Calculated properties

compound & space group & functional & remark & result \\
\hline
Ti2CCl2 & P-3m1 & rVV10 & without LO-TO splitting & highest optical phonon frequency at Γ 583 cm^-1 \\
ScTiO & P4/nmm & vdW-DF3-opt2 & - & mean atomic volume 13.1 Å³ per atom \\